- ordered Hf0.5Zr0.5O2 [Cmmm, no. 65], P at an interstitial site (P_i): DD-RSH-CAM nearest-neighbour P–O distance, charge state +5 1.53 Å, nearest-neighbour P–O distance, charge state +3 1.58 Å, nearest-neighbour P–O distance, charge state -1 1.81 Å, nearest-neighbour P–Hf distance, charge state -3 2.52 Å, nearest-neighbour P–Hf distance, charge state -4 2.51 Å, nearest-neighbour P–Hf distance, charge state -5 2.47 Å
- V_O near the interfaces of SiO2 on polar-terminated GaN, a-SiO2/GaN(000-1) N-face, interface 2, 5.9 Å into the a-SiO2, site bonded to 2 Si, EF = E_VBM(GaN), O2 molecule reference: HSE06 (remark: one site in one model; includes a wider rearrangement of the stack; not converged with the cell's size; not checked against measurements) defect formation energy in charge state +2 1.24 eV, defect formation energy in charge state +1 3.89 eV
- interstitial fluorine in amorphous indium zinc oxide (In:Zn = 2:1), fluoride site at q = -1, F–In bond lengths 2.13, 2.23 and 2.44 Å, EF at the CBM, referenced to ½F2: HSE06 (relaxed in HSE06) (remark: a learned potential made the glass; not checked against measurements; one site in one model) formation energy in charge state -1 -2.94 eV
- an O vacancy near the interface of HfO2 on Si(001), 5.2 Å into the amorphous HfO2 from interface 2, the lower (001) face of Si against HfO2, at a site bonded to 3 Hf, Fermi level at the VBM of Si, against O2 molecules: r²SCAN (remark: one site in one model; the defect moves or rebonds away from this site; a nearby site is lower; a lower structure may be missing; not checked against measurements) defect formation energy in charge state +2 4.53 eV